Simulation summary

[r2SCAN meta-GGA] monoclinic CoCrS3 (space group P21/m, monoclinic), at 300 K: intragranular κ_lat along the a axis (grain size 100 nm) = 5.1 W m⁻¹ K⁻¹, κ_L along b in a single 100 nm grain = 13 W m⁻¹ K⁻¹, κ_L along c in a single 100 nm grain = 3.5 W m⁻¹ K⁻¹
[r2SCAN meta-GGA] tetragonal GeSiO4 (space group I-4, tetragonal): square root of the per-axis mean-square displacement (MSD) of Ge at 298 K = 0.088 angstrom, square root of the per-axis mean-square displacement (MSD) of Si at 298 K = 0.088 angstrom, square root of the per-axis mean-square displacement (MSD) of O at 298 K = 0.115 angstrom
[r2SCAN meta-GGA] La2MgSnO6 (space group P21/c): F_vib including zero-point energy at 50 K = 59 meV per atom, F_vib including zero-point energy at 100 K = 57 meV per atom, F_vib including zero-point energy at 200 K = 47 meV per atom, F_vib including zero-point energy at 298 K = 29 meV per atom, F_vib including zero-point energy at 600 K = -64 meV per atom, F_vib including zero-point energy at 1000 K = -244 meV per atom
[r2SCAN meta-GGA] Cs2LiAsO4 (space group Cmc21) (remark: signs depend on the cell's orientation): d15 = 2.2 pC/N, d24 = 6.8 pC/N, d31 = 0.2 pC/N, d32 = 0.5 pC/N, d33 = -0.2 pC/N
[r2SCAN meta-GGA] rhombohedral CoAuS2 (space group R-3m, rhombohedral): maximum phonon frequency = 439 1/cm, ⟨ω_ph⟩ = 255 1/cm, Debye temperature from the mean phonon frequency = 489 K, largest gap in the phonon spectrum = 0 1/cm, zero-point vibrational energy (ZPVE) = 47.4 meV per atom, gravimetric heat capacity at constant volume (298 K) = 0.268 kJ/(kg K)
[r2SCAN meta-GGA] tetragonal PdAlCrO6 (space group P42nm, tetragonal), at 600 K: intragranular κ_lat along the a axis (grain size 100 nm) = 7.4 W m⁻¹ K⁻¹, κ_L along b in a single 100 nm grain = 7.4 W m⁻¹ K⁻¹, κ_L along c in a single 100 nm grain = 8.7 W m⁻¹ K⁻¹
[r2SCAN+SOC] cubic caesium lithium molybdate, positive charge carriers (holes): Seebeck coefficient α for a doping density of 1e+18/cm³ at 900 K = 888 uV/K, Seebeck coefficient α for a doping density of 1e+19/cm³ at 900 K = 689 uV/K, Seebeck coefficient α for a doping density of 1e+20/cm³ at 900 K = 491 uV/K, Seebeck coefficient α for a doping density of 1e+21/cm³ at 900 K = 291 uV/K
[r2SCAN meta-GGA] parawollastonite (monocalcium silicate): electron Fröhlich parameter α_e = 2.36, binding energy of the electron polaron = 167 meV, electron polaron effective mass = 0.80 m_e, mean LO phonon frequency ω_LO = 68 meV
[HSE06+SOC] monoclinic rubidium bisulfide (space group P21/m, monoclinic), positive charge carriers (holes): Seebeck coefficient α for a doping density of 1e+18/cm³ at room temperature = 571 uV/K, Seebeck coefficient α for a doping density of 1e+19/cm³ at room temperature = 376 uV/K, Seebeck coefficient α for a doping density of 1e+20/cm³ at room temperature = 203 uV/K, Seebeck coefficient α for a doping density of 1e+21/cm³ at room temperature = 89 uV/K
[r2SCAN meta-GGA] orthorhombic La2WO6 (space group Pmn21, orthorhombic): maximum phonon frequency = 915 1/cm, frequency of the highest longitudinal optical (LO) mode at the Γ point = 913 1/cm, ⟨ω_ph⟩ = 327 1/cm, Debye temperature from the mean phonon frequency = 628 K, largest gap in the phonon spectrum = 65 1/cm, zero-point vibrational energy (ZPVE) = 60.9 meV per atom
[r2SCAN+rVV10] triclinic CsSb2S4 (space group P-1, triclinic), at 300 K: κ-weighted median phonon group velocity for transport along the most conductive direction = 1.5 km s⁻¹, median heat-carrier lifetime in the most thermally conductive direction = 9.8 ps
[HSE06+SOC] rhombohedral AuAlS2 (space group R-3m, rhombohedral), positive charge carriers (holes): Seebeck coefficient α for a doping density of 1e+18/cm³ at room temperature = 621 uV/K, Seebeck coefficient α for a doping density of 1e+19/cm³ at room temperature = 424 uV/K, Seebeck coefficient α for a doping density of 1e+20/cm³ at room temperature = 233 uV/K, Seebeck coefficient α for a doping density of 1e+21/cm³ at room temperature = 88 uV/K
[r2SCAN+rVV10] orthorhombic Cs2ZrSe3 (space group Cmcm, orthorhombic), at 300 K: median speed of heat-carrying phonons along the lowest-κ direction = 1.2 km s⁻¹, median τ_ph (heat carriers, lowest-κ direction) = 2.6 ps
[r2SCAN+rVV10] orthorhombic K2CuBr3 (space group Pnma, orthorhombic): square root of the per-axis mean-square displacement (MSD) of K at 0 K = 0.066 angstrom, square root of the per-axis mean-square displacement (MSD) of Cu at 0 K = 0.061 angstrom, square root of the per-axis mean-square displacement (MSD) of Br at 0 K = 0.053 angstrom
[HSE06 hybrid DFT] monoclinic CHF2KO4S2 (space group P21/c, monoclinic): high-frequency dielectric constant = 2.30, optical index n = 1.52, optical anisotropy Δn = 0.128, reflectance in the transparent region below the gap = 0.042, clamped-ion polarisability = 10.7 Å³ per formula unit
[r2SCAN meta-GGA] A15 V3Ir (space group Pm-3n): λ_ep = 0.23, percentage of the electron-phonon coupling constant λ from the three lowest branches = 10 %, superconducting T_c = 0.00 K, anisotropic superconducting transition temperature = 0.00 K, γ (with electron-phonon mass enhancement) = 4.8 mJ/(K² mol of formula units), density of states at the Fermi level for both spins = 0.42 per eV per atom [observed: superconducting temperature = 1.71 K (A15)]